Computed values

r²SCAN predicts that interstitial O in amorphous InGaZnO4 of low density (5.53 g/cm³) (Fermi level at the conduction band minimum, against ½O2) (remark: a learned potential made the glass; not checked against measurements, and a related check on crystals missed) has a SD of E$_{form}$ over sites (charge state 0) of 0.25 eV and a SD of E$_{form}$ over sites (charge state -2) of 0.37 eV.